Calculated properties

HSE06-D3(BJ)//r2SCAN+rVV10 predicts that the reaction O-H* + O-SnBr3* → (O)2SnBr2* + HBr (later ligand exchange; following O-H* + SnBr4 → O-SnBr3* + HBr; the grafted Sn is bonded to one O of the surface) on OH-terminated amorphous SiO2 (4.1 OH/nm²) (lateral cell area of 1.45 nm²) (remark: r2SCAN+rVV10 missed its lab check on barriers; one patch of a glass that a learned potential made) has an E_act of 1.41 eV, a reverse activation energy from the adsorbed products of 0.43 eV and an energetic span δE, max(E_j − E_i) with state j after state i, desorption included of 1.41 eV.

harmonic transition-state theory on rev-vdW-DF2 gives CH3CCCHCCHCH* → CHCHCCHC* + CH3C* on Co/Si-terminated CoSi2(110) (remark: this method missed its lab check on barriers) a log10 k_f(200 °C) in s⁻¹ of 0.9, a log10 k_f(300 °C) in s⁻¹ of 2.8, a log10 k_f(400 °C) in s⁻¹ of 4.2 and a log₁₀(k_−1/s⁻¹), reverse step, per site with θ = 1 for each reacting adsorbate, T = 300 °C of 3.1.

PBEsol ΔSCF on r2SCAN geometries predicts that a defect pair of a Ge-on-La substitution and an Y-on-La substitution (GeLa–YLa) in A-type La2O3 (charge +1, atom: Y with 6 O at 2.23 to 2.48 Å, part of the defect) (remark: such values missed their lab check, which had only other elements) has an Y 3d binding energy minus that of yttrium substituting for lanthanum in charge state 0 of 0.10 eV.

HSE06 on r2SCAN geometries gives an O atom (bonded to 4 In; 3.02 Å from the defect) at an O vacancy (charge 0; the missing O was bonded to 2 In and 1 Zn; nearest metals In at 1.2 Å, In at 2.1 Å, Zn at 2.2 Å, Zn at 3.1 Å and In at 3.4 Å) in non-crystalline In-Zn oxide of metal composition In:Zn = 5:1 (remark: such values missed their lab check; a learned potential made the glass) a nuclear quadrupole coupling constant C_Q of ¹⁷O of 1.90 MHz.

DFT-r2SCAN predicts that a Zn atom (bonded to 3 O; 3.90 Å from the defect) at interstitial H (charge -1; as H on metal; nearest metals Zn at 1.6 Å, Zn at 1.7 Å, Zn at 2.9 Å, Zn at 3.1 Å and Ga at 3.2 Å) in amorphous Ga-Zn oxide (Ga:Zn = 1:2) (remark: not checked against measurements; a learned potential made the glass; usually not the lowest form at this charge; without the cell's charged background, about 0.2 eV higher per unit of positive charge; with the core hole its sign may differ) has an initial-state Zn 1s binding energy relative to the average for zinc in the defect-free film of 0.37 eV and a Zn 1s BE shift (initial state only, same atom, defective minus pristine) of -0.14 eV.

r2SCAN on r2SCAN+rVV10 geometries predicts that an O atom (bonded to 2 O) of intact adsorbed O3 on bare Cu(100) (coverage 0.99 per nm²) (remark: at best metastable, as a reacted form is lower) has a ground-state Bader charge of O of -0.04 e, a net Bader charge of the core-ionized oxygen atom, core-hole charge included of -0.05 e and a change in adsorbate Bader electron population from the ground state to the core-hole state (overestimates electron transfer) of 0.82.

DFT-r2SCAN gives a K-on-Hf substitution (KHf) in HfZrO4 (hafnium zirconium oxide) (P2_1) (ordered phase of the alloy) a nearest-neighbour K–O distance, charge state +2 of 2.42 Å, an off-centre displacement of the K atom at charge +2 of 0.41 Å, a nearest-neighbour K–O distance, charge state +1 of 2.38 Å, an off-centre displacement of the K atom at charge +1 of 0.42 Å, a nearest-neighbour K–O distance, charge state -1 of 2.39 Å and an off-centre displacement of the K atom at charge -1 of 0.40 Å.

DD-RSH-CAM predicts that a Gd-on-Al substitution (GdAl) in InAl3As4 (indium aluminum arsenide) (P-43m) (ordered phase of the alloy) has a single stable charge state of the dopant of 0.00 e.